First-principles data

cubic Tl2Ti2O7 (Fd-3m) | r²SCAN+U | volume: 11.9 Å³/atom
tetragonal Ni5Rh2Ga (P4/mmm) | r2SCAN | volume: 11.8 Å³/atom